Simulation summary

When the second transition state in the aqueous cleavage of the Si-Ge bond of Si(OH)F2-GeH3 (a cluster model of SiGe) by OH⁻ (3 further explicit waters, etchant at 1 mol/L, associative path; at this point: Si-Ge breaks) is calculated with ωB97M-V/SMD//B3LYP-D4, the Si-Ge Wiberg bond order (bond to the leaving group) is 0.26, the intrinsic atomic orbital charge on the central Si is 1.95 e and the intrinsic atomic orbital charge on the leaving Ge is -0.33 e.
When the second intermediate in the aqueous oxidation of the Si-Ge bond of Si(OH)3-Ge(GeH3)3 (a cluster model of SiGe) by peracetic acid (3 further explicit waters, etchant at 1 mol/L, multistep oxidation; at this point: adduct) is calculated with ωB97M-V/SMD//B3LYP-D4, the Si-Ge Wiberg bond order (bond to the leaving group) is 0.81, the intrinsic atomic orbital charge on the central Si is 1.57 e and the intrinsic atomic orbital charge on the leaving Ge is -0.23 e.
When the second transition state in the aqueous oxidation of the Si-Ge bond of Si(GeH3)(OH)F-GeH3 (a cluster model of SiGe) by HO2⁻ (3 further explicit waters, etchant at 1 mol/L, multistep oxidation; at this point: Si-Ge breaks) is calculated with ωB97M-V/SMD//B3LYP-D4, the Si-Ge Wiberg bond order (bond to the leaving group) is 0.17, the intrinsic atomic orbital charge on the central Si is 1.54 e and the intrinsic atomic orbital charge on the leaving Ge is -0.38 e.